DFT results

1. Ga3P2As [Imm2, #44], +2.4% strain applied along the [001] axis: PBEsol+SOC electron effective mass m* 0.06 m₀
2. BaGeMoO6 [P312, #149]: r2SCAN electron effective mass m* 0.84 m₀
3. Li2NiZrO4 [C2/m, #12], -1.6% strain applied along the [010] axis: PBE electron effective mass m* 2.42 m₀
4. LaHfNO2 [Pmma, #51], at p = 3 GPa: r2SCAN electron effective mass m* 0.55 m₀
5. MgCd2ZnO4 [Pm, #6], ε_biax = -1.6% in the (100) plane: PBEsol electron effective mass m* 0.13 m₀
6. Mg6S3SeTe2 [P3m1]: PBE electron effective mass m* 0.23 m₀
7. HgCl2, sheet: LDA electron effective mass m* 0.64 m₀
8. In2GaAlO6 [R3, #146], ε_biax = +1.5% in the (11-20) plane: PBEsol electron effective mass m* 0.21 m₀
9. LiAlH4 [I41/a], +2% uniaxial strain along [001], other dimensions held: PBE+D3(BJ) electron effective mass m* 0.51 m₀
10. ordered Sn0.5Si0.5O2 [C2, #5], at p = 2 GPa: PBE+D3(BJ) electron effective mass m* 0.57 m₀
11. paraelectric SBT [I4/mmm, #139], ε_biax = -2% in the (001) plane: r2SCAN electron effective mass m* 0.43 m₀
12. calomel (dimercury dichloride): LDA electron effective mass m* 0.51 m₀
13. rutile stannic oxide, [001] axis strained by +3%, remaining dimensions unchanged: PBE (remark: doubtful: the gap is so narrow that the bands may be inverted) electron effective mass m* 0.13 m₀; vs experiment: unstrained SnO2 (P42/mnm): electron mass 0.3 m_e (density-of-states)
14. Mg2SnSiN4 [C2]: PBEsol electron effective mass m* 0.25 m₀
15. Al2InGaO6 [R3]: PBEsol electron effective mass m* 0.29 m₀
16. In3GaSe3S [P3m1, #156], ε_biax = -1% in the (0001) plane: PBE+D3(BJ) electron effective mass m* 0.10 m₀